First-principles data

stannite Cu$_{2}$CdSiTe$_{4}$ in I-42m, No. 121 was studied in DD-RSH-CAM with spin-orbit coupling, where its calculated bandgap difference (lowest direct − fundamental, DD-RSH-CAM) equals 0.03 eV.

Ga$_{2}$SiO$_{5}$ in P-1, No. 2 was studied in DD-RSH-CAM with spin-orbit coupling, where its calculated bandgap difference (lowest direct − fundamental, DD-RSH-CAM) equals 0.06 eV.

Within DD-RSH-CAM with spin-orbit coupling, Mg3SeS2 in P-3m1 is found to have a calculated bandgap difference (lowest direct − fundamental, DD-RSH-CAM) of 0.87 eV.

ZnAlAsS in Pmn2$_{1}$, No. 31 was studied in DD-RSH-CAM with spin-orbit coupling, where its calculated bandgap difference (lowest direct − fundamental, DD-RSH-CAM) equals 0.03 eV.

Al3O3N in R-3m was studied in DD-RSH-CAM, where its calculated bandgap difference (lowest direct − fundamental, DD-RSH-CAM) equals 0.00 eV.

Sc$_{2}$S$_{3}$ in R-3, No. 148 was studied in DD-RSH-CAM, where its calculated bandgap difference (lowest direct − fundamental, DD-RSH-CAM) equals 0.02 eV.

Zn$_{2}$SiO$_{4}$ in I-42d, No. 122 was studied in DD-RSH-CAM with spin-orbit coupling, where its calculated bandgap difference (lowest direct − fundamental, DD-RSH-CAM) equals 0.03 eV.

SrWN$_{3}$ in P2$_{1}$/c, No. 14 was studied in DD-RSH-CAM with spin-orbit coupling, where its calculated bandgap difference (lowest direct − fundamental, DD-RSH-CAM) equals 0.21 eV.

MgAl$_{2}$SiN$_{4}$ in I-42m, No. 121 was studied in DD-RSH-CAM, where its calculated bandgap difference (lowest direct − fundamental, DD-RSH-CAM) equals 0.21 eV.

Ga3AlN4 in Pm was studied in DD-RSH-CAM with spin-orbit coupling, where its calculated bandgap difference (lowest direct − fundamental, DD-RSH-CAM) equals 0.00 eV.

Within DD-RSH-CAM with spin-orbit coupling, Y$_{4}$Al$_{4}$O$_{11}$ in P1, No. 1 is found to have a calculated bandgap difference (lowest direct − fundamental, DD-RSH-CAM) of 0.24 eV.

CdBeS$_{2}$ in I-42d, No. 122 was studied in DD-RSH-CAM with spin-orbit coupling, where its calculated bandgap difference (lowest direct − fundamental, DD-RSH-CAM) equals 0.00 eV.